## monoclinic lithium orthoantimonate (P2/c)
r2SCAN results
shear modulus: 64.1 GPa
Young's modulus: 158 GPa

## orthorhombic YTi2Ge (Cmcm)
PBE results
density: 5.26 g/cm³
energy above competing phases: -13 meV/atom
cohesive energy: 5.17 eV/atom
states at Fermi level: 0.70 per eV per atom